Simulation summary

rev-vdW-DF2//r2SCAN+rVV10 run on bare W(110) slab, (cyclopentadienyl)tris(dimethylamido)hafnium adsorbed on a full inhibitor layer of methanesulfonic acid (bound by MeSO3H → CH3SO3* + ½ H2; 6.1 per nm²), less one molecule per cell,, cell footprint 1.48 nm² (remark: not checked against measurements) finished: energy of molecular adsorption, with negative values meaning bound = -0.71 eV
r2SCAN+rVV10 run on short-circuited metal-insulator-metal stack of hexagonal wurtzite AlN(0001) with SrO-terminated SrVO3(001) on both sides, 8 cation planes thick, cubic perovskite SrVO3 strained to fit the film, single domain (remark: not checked against measurements; an electrode reconstructed; an interface reacted) finished: out-of-plane strain ε_33 at the film's midplane (reference: bulk at the same in-plane lattice) = -1.4 %
transition-state theory on r2SCAN+rVV10 run on clean (001) surface of C54-type TiSi2, MoCl5 adsorbed on a full inhibitor layer of trimethoxy(propyl)silane (bound by Si(nPr)(OMe)3 → SiC5H13O2* + CH3O*; 1.3 per nm²), less one molecule per cell,, lateral cell area 1.57 nm², under 10 Pa of gas (remark: not checked against measurements; the slab has a lower form; with estimated vibrations) finished: log10 θ_mol,eq (fractional, non-reactive) at 400 °C = 0.0
rev-vdW-DF2 run on reaction Ru(EtCp)(dmpd)* → Ru(dmpd)* + (EtCp)* on Ru(0001) precovered with 7.5 O per nm², 1.59 nm² cell, dmpd: 2,4-dimethylpentadienyl (remark: this method missed its lab check on clean surfaces' barriers; any barrier to entering the layer is left out; DFT didn't follow the whole path) finished: transition-state energy referenced to the vapour-phase reactant = 0.06 eV